Calculated properties

Task: estimate the WC result for GaAlN<sub>2</sub> in #156 (P3m1-type order, 38% pairs of dissimilar atoms) (remark: doubtful: it includes the strain energy of another functional's geometry).
Answer: configurational energy relative to the ordered P3m1 structure containing 25% unlike pairs 0.062 meV/atom